Computed values

PET-OMAD-S (machine-learned potential) gives ordered Ta0.5Nb0.5Te4 [P422, tetragonal] (remark: doubtful: the cell and its end members may not have kept one structure) an energy of mixing from TaTe4 and NbTe4 in the P4/mcc structure of -1.269 meV/atom.